First-principles data

r2SCAN run on low-density non-crystalline InGaZnO₄ (mass density 5.24 g/cm³), O atom (bonded to 1 In and 2 Ga; 3.10 Å from the defect) at interstitial H (charge -1; as H on metal; nearest metals Ga at 1.6 Å, Zn at 1.8 Å, Ga at 3.0 Å, Zn at 3.2 Å and Ga at 3.3 Å) (remark: such values missed their lab check; a learned potential made the glass; usually not the lowest form at this charge) finished: C_Q (e²qQ/h) of ¹⁷O = 4.71 MHz, EFG asymmetry parameter η = 0.39